First-principles data

AMSET without the carriers' screening of phonons (r2SCAN's bands fitted to HSE06's, with spin-orbit coupling) run on Br2Zr in No. 194, temperature: 600, bands: hse06, carriers: electrons, doping: 19 finished: electron mobility at 600 K (AMSET) = 118 cm² V⁻¹ s⁻¹, AMSET electron mobility along the second-best axis at 600 K = 117 cm² V⁻¹ s⁻¹, Fröhlich scattering fraction for electrons in the impurity-free crystal at 600 K = 46 %, intrinsic electron–polar-phonon scattering rate at 600 K = 9.8 per ps, μn from AMSET at 600 K and 10¹⁹ electrons/cm³ = 52 cm² V⁻¹ s⁻¹, electrical conductivity at an electron concentration of 10¹⁹ cm⁻³ and 600 K (AMSET) = 83 S/cm
HSEsol run on AsP4 in No. 36 finished: average volume per atom = 23 Å3/atom
the Boltzmann equation for a metal (r2SCAN, scaled by Ziman's formula, with PBEsol's spin-orbit correction) run on AgAuNa4 in No. 97, spin-orbit: if heavy finished: ρph(77 K) from Ziman's formula (r2SCAN, with any SOC correction) = 1.26 micro-ohm cm
DFT-r2SCAN run on Fe2Al3Si in Fd-3m, (100) surface finished: specific surface energy = 1.7 J/m2